Calculated properties

| Compound | Space group | System | Functional | Highest single-atom vibrational wavenumber with all other atoms frozen [cm-1] | Middle principal Einstein frequency of the atom with the rest of the lattice held fixed [cm-1] | Einstein wavenumber along the softest principal axis (all other atoms fixed) [cm-1] |
|---|---|---|---|---|---|---|
| 4H-SiC | P6_3mc | B at the Si position neighboring Al at the Si position, 4H polytype, charge -1, Cs symmetry, atom: the defect's B, with 3 C as neighbours | DFT-r2SCAN | 776 | 714 | 487 |
| monoclinic HfO2 | - | interstitial N atom neighboring Si at the Hf position, charge +1, C1 symmetry, atom: the defect's N, with 2 O, 1 Si and 2 Hf as neighbours | DFT-r2SCAN | 823 | 639 | 571 |
| α-quartz SiO2 | - | F at the O position neighboring C at the Si position, charge -1, C1 symmetry, atom: the defect's F, with 1 Si as neighbours | DFT-r2SCAN | 593 | 354 | 193 |
| β-Si3N4 | - | interstitial N, charge 0, C1 but nearly Cs symmetry, atom: the defect's N, with 1 N and 2 Si as neighbours | DFT-r2SCAN | 1203 | 699 | 335 |